First-principles data

Q: What does PW91 give for Ca$_{2}$Ni$_{6}$P$_{5}$ (space group I4/mmm)?
A: The DOS within ~0.4 eV of E$_{F}$ is 0.550 states/eV per atom.

Task: estimate the r²SCAN result for InGa$_{2}$As$_{3}$ (space group P2$_{1}$).
Answer: calculated largest spacing between adjacent energy levels near the Fermi level 0.397 eV and calculated gap between the highest occupied and lowest unoccupied levels 0.397 eV

Task: estimate the Tersoff (force field) result for Si$_{3}$Ge$_{5}$ (space group P$\bar{4}$3m).
Answer: B$_{0}$ 84 GPa

Q: What does B3LYP give for a neutral vacant Sc site (VSc) in ScInAlN$_{3}$ (space group P3m1) (calculated in a cell of 24 atoms)?
A: The calculated largest spacing between adjacent energy levels near the Fermi level is 2.355 eV and the calculated gap between the highest occupied and lowest unoccupied levels is 0.000 eV.

Task: estimate the r²SCAN result for Cd substituting for Zn in C15 ZrZn2 (space group Fd-3m) (1 in 16).
Answer: lattice parameter along the a axis 7.387 Å, ⟨d$_{NN}$⟩ (dopant site, 6-fold coordination) 2.667 Å and lattice volume change on a per-atom basis 1.823 %

Task: estimate the MACE-MPA-0+D3(BJ) (machine-learned potential) result for a sheet of MoSSe (space group Cm) (2 layers).
Answer: cleaving energy 0.6 J m⁻²

Task: estimate the r2SCAN+D3(BJ) result for WMoS$_{3}$Se (space group Cm).
Answer: calculated largest spacing between adjacent energy levels near the Fermi level 0.957 eV and calculated gap between the highest occupied and lowest unoccupied levels 0.957 eV

Q: What does r²SCAN give for SrZn$_{2}$AsSb(11$\bar{2}$0) (space group P3m1) (d$_{slab}$ = 4.3 Å)?
A: The EA is 2.7 eV.

Task: estimate the PBE result for Pb5S4Te (space group R-3m) (remark: doubtful).
Answer: reciprocal of the direction-averaged inverse hole effective mass 0.149 m_e

Q: What does HSE06 give for diamond cubic silicon(001) (space group Fd$\bar{3}$m) (8.2 Å thick hydrogen-passivated film)?
A: The EA is 3.4 eV.

Task: estimate the PBEsol result for Ga4SbAs3 (space group P-43m).
Answer: formation energy per atom -0.2 eV per atom

Q: What does PBEsol give for a (110) film of InN (about 11 Å thick, with Ga for the outermost In)?
A: The EA is 5.2 eV.